Computed values

Task: estimate the r2SCAN+D3(BJ)-ATM result for ScCuS2 [P3m1, #156] (remark: without LO-TO splitting).
Answer: top optical phonon 378 cm-1